An O atom (bonded to 1 In and 2 Ga; to 2 In and 2 Ga without the defect; 1.95 Å from the defect) at an O vacancy (charge +2; the missing O was bonded to 1 In, 1 Ga and 1 Zn; nearest metals In at 2.1 Å, Ga at 2.3 Å, Zn at 2.4 Å, In at 3.0 Å and In at 3.4 Å) in amorphous InGaZnO4 was studied in DFT (r2SCAN) (remark: such values missed their lab check; a learned potential made the glass), where its ¹⁷O quadrupolar coupling constant C_Q equals 5.09 MHz and its quadrupolar asymmetry equals 0.23.
Within LAK on r²SCAN geometries, an O atom (bonded to 1 In, 1 Ga and 1 Zn at 1.78 to 2.08 Å) in amorphous InGaZnO_x (In/Ga/Zn molar ratio 1/2/1) (pristine, quenched model 1) (remark: such values missed their lab check; a learned potential made the glass) is found to have a ¹⁷O quadrupolar coupling constant C_Q of 4.50 MHz.
An O atom (bonded to 1 In, 1 Ga and 1 Zn at 1.88 to 2.12 Å) in amorphous InGaZnO_x (In/Ga/Zn molar ratio 1/1/4) (pristine, quenched model 4) was studied in r²SCAN with semicore states (remark: such values missed their lab check; a learned potential made the glass), where its ¹⁷O quadrupolar coupling constant C_Q equals -3.96 MHz.
Within DFT (r2SCAN), an O atom (bonded to 1 Ga and 2 Zn; 3.65 Å from the defect) at interstitial H (charge -1; as H on metal; nearest metals Zn at 1.6 Å, Zn at 1.7 Å, In at 2.6 Å, Ga at 2.9 Å and Zn at 3.2 Å) in amorphous InGaZnO_x (In/Ga/Zn molar ratio 2/1/1) (remark: such values missed their lab check; a learned potential made the glass; usually not the lowest form at this charge; includes a lasting rearrangement of the glass) is found to have a ¹⁷O quadrupolar coupling constant C_Q of 4.73 MHz and a quadrupolar asymmetry of 0.29.
Within DFT (r2SCAN), an O atom (neighbours Ga at 1.83 Å (which has 5 O), In at 2.09 Å (5 O), In at 2.10 Å (5 O); 3.17 Å from the defect) at an O vacancy holding one H (charge +1; as H on metal; the missing O was bonded to 4 In; nearest metals In at 2.0 Å, In at 2.3 Å, In at 2.4 Å, In at 2.4 Å and In at 3.4 Å) in amorphous InGaZnO_x (In/Ga/Zn molar ratio 3/1/2) (remark: such values missed their lab check; a learned potential made the glass; the structure isn't a minimum in HSE06; includes a lasting rearrangement of the glass) is found to have a ¹⁷O quadrupolar coupling constant C_Q of 4.27 MHz and a quadrupolar asymmetry of 0.10.
An O atom (bonded to 1 In and 2 Ga at 1.92 to 2.11 Å) in amorphous In-Ga-O with In:Ga = 3:1 (pristine, quenched model 1) was studied in DFT (r2SCAN) (remark: such values missed their lab check; a learned potential made the glass), where its ¹⁷O quadrupolar coupling constant C_Q equals 3.99 MHz and its quadrupolar asymmetry equals 0.74.
Within DFT (r2SCAN), an O atom (neighbours Zn at 1.90 Å (which has 3 O), Zn at 1.98 Å (4 O), Zn at 1.98 Å (4 O), Zn at 2.07 Å (4 O); 2.48 Å from the defect) at an O vacancy holding one H (charge +1; as H on metal; the missing O was bonded to 1 In, 1 Ga and 2 Zn; nearest metals Ga at 1.7 Å, Zn at 2.1 Å, Zn at 2.3 Å, In at 2.8 Å and Ga at 3.5 Å) in amorphous InGaZnO_x (In/Ga/Zn molar ratio 1/3/2) (remark: such values missed their lab check; a learned potential made the glass) is found to have a ¹⁷O quadrupolar coupling constant C_Q of 3.09 MHz and a quadrupolar asymmetry of 0.36.